TaMn2 (space group P63/mmc), (0001) surface by r²SCAN → E_surf 2.84 J/m^2
NaTe (sodium telluride) (space group Pbcn) by r2SCAN+rVV10 → V/N 29.7 A^3/atom
Ca5Si3 (space group I4/mcm), (001) surface by r²SCAN → work function 3.90 eV
orthorhombic MgSiN2 by r²SCAN → ρ_calc 3.15 g cm⁻³, decomposition energy (negative if stable) -215 meV per atom, cohesive energy (E_coh) 5.36 eV per atom; vs observed: density = 3.12 g/cm³ (X-ray density, X-ray powder diffraction)
D022 Pd3Nb by r²SCAN → ρ_calc 11.21 g cm⁻³, decomposition energy (negative if stable) -41 meV per atom, cohesive energy (E_coh) 5.12 eV per atom, density of states at the Fermi energy 0.46 per eV per atom
ordered Mg0.25Hg0.25Zn0.5Se (space group I-42m) by r2SCAN+rVV10 → net magnetic moment μ 0.00 μ_B/atom
TiRu4Al3 (space group I4/mmm), (100) surface by RPBE → E_surf 2.14 J/m^2
ordered In0.25Al0.75P (space group P-43m) by r2SCANh → ΔHf -0.67 eV per atom
Co3Si2 (cobalt silicide) (space group P-3m1), (11-22) surface plane, without spin polarization by r²SCAN → E_surf 2.41 J/m^2
LaScIr (space group P4/nmm) by r2SCAN+rVV10 → net magnetic moment μ 0.00 μ_B/atom
CaLa2TiO6 (space group P21/c), (10-1) surface by r²SCAN → E_surf 1.09 J/m^2
SbSe2 (space group C2/m), orbitals: Sb Se by the single-layer tool (HSE06, on r2SCAN+D3's structure) → isolated monolayer bandgap (HSE06) 1.70 eV